In4N2AsSb (Pmm2) / DFT-PBEsol / density of states within about 0.2 eV of the Fermi level 0.242 states/eV per atom
ScNbZr<sub>6</sub> (P-6m2) / DFT-r2SCAN / density of states within about 0.2 eV of the Fermi level 0.911 states/eV per atom
Nb<sub>3</sub>CoBi (P2<sub>1</sub>/m) / DFT-r2SCAN / formation energy 0.06 eV/atom
Li<sub>2</sub>CdSiS<sub>2</sub>Se<sub>2</sub> (Cc) / DFT-r2SCAN / mean electron effective mass 0.24 m_e
CrTa<sub>4</sub>ZrB<sub>6</sub> (P2/m) / DFT-r2SCAN / volume 11.9 Å³/atom
Pb<sub>2</sub>SnCdTe<sub>4</sub> (C2/m) / SevenNet-l3i5 (machine-learned potential) / shear modulus (Hill average) 18.04 GPa / Young's modulus (Hill average) 46.96 GPa / Poisson's ratio (Hill average) 0.302 / longitudinal speed of sound in a polycrystal 2.956 km/s / transverse speed of sound in a polycrystal 1.575 km/s / elastic Debye temperature 163.3 K
In5BAs4Sb2 (P3m1) / DFT-PBEsol / bulk modulus 53 GPa
AgI<sub>3</sub> (R-3m), at a pressure of 4.5 GPa / DFT-r2SCAN / change in volume -14.90 %
Pb<sub>2</sub>MgSbBi (Cmc2<sub>1</sub>) / DFT-r2SCAN / bulk modulus 32 GPa
AlB<sub>4</sub>P<sub>5</sub> (R3m) / DFT-r2SCAN / formation energy -0.36 eV/atom
V<sub>2</sub>IrNi<sub>2</sub>Si<sub>4</sub> (P3m1), [0001] axis strained uniaxially by -2% / rMS-RPBEl / density of states within about 0.2 eV of the Fermi level 0.478 states/eV per atom / spin polarisation near the Fermi level 13.77 % / largest spin moment on one atom 0.794 μB
GaAl<sub>2</sub>As<sub>3</sub> (P3m1), ε<sub>biax</sub> = +3.6% in the (0001) plane, all other strains zero / TPSSh / theoretical band gap 1.29 eV
C4H4TlI3N2 (P-1) / rVV10 / lowest optical phonon at the zone centre (negative if imaginary) 19.89 cm⁻¹
IrIn<sub>4</sub> (Im-3m), using the FeIn<sub>4</sub> cell parameters / PBEsol+SOC / density of states within about 0.2 eV of the Fermi level 0.725 states/eV per atom
MnAl12 (Im-3), -1.5% biaxial strain in the (001) plane / DFT-HSE06 / theoretical band gap 0.00 eV
orthorhombic PtIrRuMo3 (Amm2), ε_[001] = -1.2%, uniaxial / DFT-r2SCAN / longest distance from Pt to its first shell of neighbours 2.820 Å / mean transverse strain 0.367 %
HfTiIr<sub>4</sub>Zn<sub>2</sub> (I-4m2), (001)-plane biaxial strain: +1.6% / PET-OMat-S (machine-learned potential) / volume 15.3 Å³/atom
NiRuF<sub>6</sub> (P312) / r2SCAN-L / density of states within about 0.2 eV of the Fermi level 0.615 states/eV per atom / spin polarisation near the Fermi level -100 % / largest spin moment on one atom 1.727 μB
ScHf2Fe9 (R-3m) / OFR2 (remark: doubtful: it includes the strain energy of another functional's geometry) / formation energy -0.20 eV/atom
K4IrS4 (C2/m) / DFT-HSE06 (remark: not the ground state) / net magnetic moment 0.33 μB/atom
BaPt<sub>3</sub>B (P4mm) / TM / formation energy -0.40 eV/atom
Fe<sub>4</sub>CoNi<sub>3</sub> (P4mm), (100)-plane biaxial strain: +2% / DFT-PBEsol / density of states within about 0.2 eV of the Fermi level 1.015 states/eV per atom / spin polarisation near the Fermi level -48.55 % / largest spin moment on one atom 2.524 μB / energy relative to the unstrained cell 10.44 meV/atom / mean in-plane stress, positive in tension 7.944 GPa
PbSn<sub>2</sub>S<sub>3</sub> (P-3m1) / WC / theoretical band gap 0.00 eV
Si5Ge3Sn2 (Cm), -0.75% uniaxial strain along [001] / DFT-r2SCAN / theoretical band gap 0.30 eV
Ir6Ge2Si (P-62m) / DFT-PBEsol / density of states within about 0.2 eV of the Fermi level 0.626 states/eV per atom / elastic constant C11 338.6 GPa / elastic constant C12 356.2 GPa / elastic constant C13 187.4 GPa / elastic constant C33 502.4 GPa / elastic constant C44 104.0 GPa
TiNbCo<sub>4</sub> (F-43m) / DFT-r2SCAN / density 8.598 g/cm³ / mean distance to the nearest neighbour 2.468 Å / lattice constant a 6.626 Å / mean distance from the Ti site to its 16 nearest neighbours 2.776 Å
Cr<sub>2</sub>HfZr<sub>2</sub>S<sub>8</sub> (C2/m) / DFT-PBEsol / volume 18.8 Å³/atom
Ga<sub>3</sub>Al<sub>4</sub>As<sub>6</sub>Sb (Imm2) / PET-MAD-S 1.6 (machine-learned potential) / lowest optical phonon at the zone centre (negative if imaginary) 45.51 cm⁻¹
Fe<sub>4</sub>Co<sub>2</sub>PtNi<sub>3</sub> (Amm2), at a pressure of 12 GPa / PET-OMat-S (machine-learned potential) / volume 10.5 Å³/atom
thoreaulite (Ta<sub>2</sub>SnO<sub>6</sub>), (010)-plane biaxial strain: -4.5% / DD-RSH-CAM / theoretical band gap 3.18 eV
La<sub>2</sub>Mn<sub>2</sub>O<sub>5</sub> (Pbam) / DFT-r2SCAN / formation energy -2.90 eV/atom
Y<sub>2</sub>SiSe (R-3m) / DFT-PBEsol / formation energy -1.37 eV/atom